DFT results

compound, symmetry, system, method, remark, substitution energy [eV]
Nb5Te4, I4/m, "P substituting for Te, 1 in 12", SevenNet-l3i5 (machine-learned potential), -, -1.1
HfCoGe2, P4/nmm, "W substituting for Hf, 1 out of 8", DFT-PBEsol, -, 2.4
NiAs-type titanium(II) selenide, P6_3/mmc, "vanadium substituting for Ti, 1 out of 18", DFT-PBEsol, -, 1.3
post-perovskite magnesium metagermanate, Cmcm, "Si substituting for O (4-fold site), 1 out of 30", DFT-HSE06, -, 8.5
Pt5Sn2, P4/mmm, "Au substituting for Pt (12-fold site), 1 in 20", GAM, -, 0.7
Zr3Ti3Ge2P, P-62m, "W substituting for Ti, 1 out of 9", PET-OMAD-S (machine-learned potential), -, 1.0
ordered ScAs0.25Sb0.75, Cmmm, "Se substituting for Sb (site 2 of 2), 1 out of 12", DFT-PBEsol, -, -1.7
TaSn2S4Se2, P-3m1, "Ga substituting for Sn, 1 out of 8", r2SCAN+rVV10, -, 0.2
Sr2WAgO6, C2/m, "La substituting for Sr, 1 out of 6", DFT-HSE06, "doubtful: the cells may differ in a second way, such as a distortion that only some of them made, so their differences needn't come from the stated change", -4.1
Ca2Ta2O7 (calcium pyrotantalate), Fd-3m, "Ge substituting for O (next to 4 Ca), 1 out of 28", MS-PBEl, doubtful: it includes the strain energy of another functional's geometry, 9.9
langasite-type Sr3Fe3Si2SbO14, -, "Zn substituting for Fe, 1 out of 6", vdW-DF2, not the ground state; doubtful: it includes the strain energy of another functional's geometry, 0.7
SrCo2Al9, P6/mmm, "Pt substituting for Co, 1 out of 4", PET-OMat-S (machine-learned potential), -, -0.7
La6IrCo, R-3, "Ni substituting for Co, 1 in 4", MACE-MPA-0 (machine-learned potential), -, -0.1
Ga6AlAs5Sb2, P1, "Se substituting for Sb (next to 3 Al and 1 Ga), 1 out of 6", r2SCAN+SOC, doubtful: it includes the strain energy of another functional's geometry, -0.7
Cu3Ge (tricopper germanide), P6_3/mmc, "Ag substituting for Cu, 1 out of 18", DFT-PBEsol, -, 0.5
PdZn8, I4/mmm, "Ag substituting for Zn (next to 2 Pd and 10 Zn), 1 in 24", TM, doubtful: it includes the strain energy of another functional's geometry, -0.1